Simulation summary

1. amorphous InGaZnO4 cooled from the melt at 270 K/ps, O atom (bonded to 1 In, 2 Ga and 1 Zn; 2.79 Å from the defect) at interstitial H (charge -1; as a hydroxyl; nearest metals Ga at 2.4 Å, In at 2.5 Å, Zn at 2.6 Å, In at 2.7 Å and Zn at 2.7 Å): r2SCAN (remark: such values missed their lab check; a learned potential made the glass; it may ionize in a larger cell; metals trap two of the electrons, and in HSE06 such forms are almost never as stable as charge +1; includes a lasting rearrangement of the glass) NQCC C_Q for ¹⁷O 2.49 MHz, EFG tensor asymmetry 0.69
2. fluorosilicate glass (SiOF) with 7% F (modelled as Si36F8O68), reaction Si-F + H2 → Si-H + HF of one molecule with one Si-F bond, at one 1.59 Å bond picked as typical, with the attacked Si bonded to 1 F and 3 O, and the leaving F to 1 Si, in the product: r²SCAN+rVV10 (remark: the glass is a bond-switching model) Si–H distance (attacked atom to the molecule's attacking atom) 1.47 angstrom
3. Ta(NH)Br2* → Ta(NH)Br* + Br* on the N-terminated ε-TaN(10-11) surface: rev-vdW-DF2 (remark: this method puts whole depositions too far uphill) surface reaction energy ΔE, each adsorbate in its own cell -0.14 eV
4. Ga2O3 in the amorphous phase, O atom (bonded to 3 Ga; 2.12 Å from the defect) at interstitial H (charge -1; as a hydroxyl; nearest metals Ga at 2.3 Å, Ga at 2.5 Å, Ga at 2.6 Å, Ga at 2.9 Å and Ga at 3.2 Å): LAK on r²SCAN geometries (remark: such values missed their lab check; a learned potential made the glass; metals trap two of the electrons, and in HSE06 such forms are almost never as stable as charge +1; includes a lasting rearrangement of the glass) NQCC C_Q for ¹⁷O 4.81 MHz
5. α-cristobalite SiO2(101) with 4.9 single silanols per nm², C atom (in C12H34N4Zr; bonded to 2 H, N and C; one of 4 alike) of reacted Zr(NEtMe)4 (turned into C12H34N4Zr (with H2 from the slab, on O)), coverage 0.61 per nm²: HSE06 ΔSCF on r²SCAN+rVV10 geometries (remark: not checked against measurements; other products may be lower) core-level C 1s binding-energy shift (relative to C bonded to 2 H, N and C in gaseous Zr(NEtMe)4) 1.00 eV
6. 4H-silicon carbide, vacancy-fluorine pair (V_Si–F_C), 4H polytype, charge -2, spin 1/2, on the hexagonal site of Si and the quasi-cubic site of C, about C1 symmetry, nucleus: Si with 4 C at 1.83 to 1.92 Å, 1.83 Å from the atom with the most spin: HSE06 spin density integrated over the atom's Voronoi cell 0.010 electrons, integrated s spin density inside the atomic PAW sphere -0.004 electrons, l = 1 component of the spin population in the atom's PAW sphere -0.008 electrons, atomic d spin population ρd (PAW sphere) 0.011 electrons
7. cleavage of the Ga–P bond by HF in water for the Ga(OH)2(H2O)-PH2 cluster model of GaP, 1 further explicit water, etchant at 1 mol/L, a path on which the metal first binds the new group: ωB97M-V/C-PCM//B3LYP-D4 (remark: this method missed its lab check; in ωB97M-V/SMD it lies below a neighboring minimum, so is no barrier from that side; includes the metal's uptake of water; the metal may hold too few waters) free energy of the third transition state (Ga-P bond breaking) with respect to the isolated reactants at 25 °C -19.3 kJ mol⁻¹
8. MoF6 adsorbed at the bare (111) facet of Cu2O, associative (non-dissociative) adsorption at 0.81 nm⁻²: HSE06-D3//r²SCAN+rVV10 (remark: not checked against measurements; partly dissociated, with a bond stretched by over 18%; the gap nearly closes, so it's sensitive to the cell and method; distant slab atoms move, so it may depend on the cell's size; the surface is metastable, as it has a lower form) E_ads (negative for stable adsorption) -2.11 eV
9. amorphous mixed oxide of indium, gallium and zinc in the atomic proportions 2:1:2, O atom (bonded to 1 In and 2 Ga; 2.86 Å from the defect) at interstitial H (charge -1; as H on metal; nearest metals Ga at 1.6 Å, Ga at 2.1 Å, Zn at 2.9 Å, Ga at 3.2 Å and Ga at 3.2 Å): r2SCAN (remark: such values missed their lab check; a learned potential made the glass; usually not the lowest form at this charge; the sign means little, as η is near 1) NQCC C_Q for ¹⁷O 3.89 MHz, EFG tensor asymmetry 0.99
10. Cl atom elimination from MoH2Cl3 upon gas-phase electron capture to leave the MoH2Cl2⁻ anion: B2GP-PLYP-D3(BJ)//ωB97X-D3(BJ) (remark: not checked against measurements) thermochemical reaction threshold ΔE(0 K) 1.01 eV
11. aluminum nitride in P63mc, In_Al at the (11-20) prismatic stacking fault, fault vector 1/2[1-101], defect charge q = 0: r2SCAN Bader charge of In at the site nearest the fault plane 1.54 e, nearest-neighbour distance of In at the site closest to the fault plane 2.052 angstrom, Bader charge of In far from the fault 1.56 e, dNN(In) far from the fault 2.093 angstrom, relaxation volume far from the fault 9.0 Å3
12. clean Mo(110), N atom (in C6H6N; bonded to H and C, and to 2 Mo of the surface) of the adsorbed product of the step aniline → NHPh* + H* (aniline dissociates at a bond to H), coverage = 0.89/nm2: r²SCAN on r²SCAN+rVV10 geometries (remark: the product may have lower forms) Bader atomic charge q(N) in the electronic ground state -1.32 e, Q_Bader of N (final state, incl. core-hole charge) -1.28 e, Bader electrons gained by the adsorbate upon core-hole creation (overestimates the charge transfer) 0.71